r²SCAN+rVV10 gives LaBaLiS3 (space group Pnma) a shortest Li–S bond length of 2.38 Å, a shortest La–S bond length of 2.94 Å and a shortest Ba–S bond length of 3.14 Å.
r2SCAN meta-GGA predicts that Mg3ZrCd4 (space group P4/mmm) has a L* of 81, an a* (CIELAB colour) of 1, a CIELAB b* of 3 and a chroma (C*_ab) of 3.
r²SCAN+rVV10 gives Sr8P5Cl (space group I-4) a theoretical energy gap of 1.83 eV.
r2SCAN meta-GGA gives In3AgPt4Ba2 (space group P-4m2) a 5d-projected local density of states at the Fermi level per eV per barium atom of 0.43, a 5d-projected local density of states at the Fermi level per eV per platinum atom of 0.25, a 4d-projected local density of states at the Fermi level per eV per silver atom of 0.050, a 5s-projected local density of states at the Fermi level per eV per indium atom of 0.096 and a 5p-projected local density of states at the Fermi level per eV per indium atom of 0.58.
r²SCAN+rVV10 predicts that ZrTh2Sr3As6 (space group C2/m) has an average Bader volume of Sr of 19.6 Å^3, an average Bader volume of Th of 23.0 Å^3, an average Bader volume of Zr of 15.4 Å^3 and an average Bader volume of As of 35.6 Å^3.
r2SCAN meta-GGA gives ScNiZn3 (space group Pm-3m) a 3d-projected local density of states at the Fermi level per eV per scandium atom of 1.26, a 3d-projected local density of states at the Fermi level per eV per nickel atom of 0.44 and a 3d-projected local density of states at the Fermi level per eV per zinc atom of 0.014.
r2SCAN meta-GGA gives Ba2GdCmO6 (space group Fm-3m) a per-atom curium 6d orbital population (occupied states) of 1.5, a band center ε_6d − E_F of occupied Cm states of -3.74 eV, a per-atom curium 5f orbital population (occupied states) of 6.8, a band center ε_5f − E_F of occupied Cm states of -2.49 eV, a number of electrons in occupied 2p states per O atom of 4.9 and an occupied O 2p band centre relative to E_F of -2.84 eV.
r2SCAN meta-GGA gives potassium orthogermanate (space group P-1) a C45 of -3.5 GPa, a C46 of -0.8 GPa and a C56 of -0.1 GPa.